Computed values

NaGeP (R3m) by r²SCAN → high-frequency relative permittivity 9.00
Sc6N2H7 (P-31m) by r²SCAN → r2SCAN resistivity of a square wire of width 8 nm at 300 K 54.0 μΩ-cm
hexagonal HgO by r2SCAN+rVV10 → E_form -0.45 eV/atom [expt.: formation enthalpy = -90.5 kJ/mol (yellow, hexagonal)]
NaB3O5 (I-42d) by r²SCAN → net magnetic moment μ 0.00 μB/atom
KTlO (Cm) by r²SCAN → E_form -1.07 eV/atom
CsBS2 (R-3c), window: 120 400 by r²SCAN → frequency of the most intense Raman mode in the 120–400 cm⁻¹ range 311 cm⁻¹, differential Raman cross-section per unit volume of the most intense peak between 120 and 400 cm⁻¹ 77.5 10⁻⁹ per cm and steradian, total Raman efficiency S_tot in the 120–400 cm⁻¹ window without LO lines 146.9 10⁻⁹ per cm and steradian, integrated intensity of the strongest Raman peak between 120 and 400 cm⁻¹ relative to the whole spectrum 10 %, frequency of the highest optical mode at q = 0 neglecting LO–TO splitting 938 cm⁻¹
KTaB2O6 (Pmc21) by GGA-PBEsol → crystal density 4.09 g/cm3
CaHSeI (Ima2) by r2SCAN+rVV10 → E_form -1.25 eV/atom
SrNiO3 (P63mc) by r2SCAN+U → computed direct band gap 1.99 eV
CaMgF4 (Cmc21) by r²SCAN → maximum thickness-mode coupling k_t² for longitudinal bulk acoustic waves 12.8 %, highest longitudinal piezoelectric stress constant 1.28 C m⁻², largest transverse piezoelectric stress coefficient e31,f of a film clamped in plane 2.70 C m⁻², maximum energy harvesting figure of merit e31,f²/ε 41.3 GPa, hydrostatic piezoelectric coefficient dh 1.0 pC/N, lowest principal piezoelectric d coefficient (E ∥ polar axis) -1.9 pC/N
K3Cu3N2 (R-3m) by DD-r2SCANH with spin-orbit coupling → computed band gap 2.60 eV
KOH·H2O (Cm) by a switching path (energies and Berry phases in r2SCAN+rVV10) → ideal polarisation reversal field 64.2 MV/cm